Formula  Symmetry  Functional  K_0 [GPa]
EuIn2  P63/mmc, no. 194  r2SCAN  44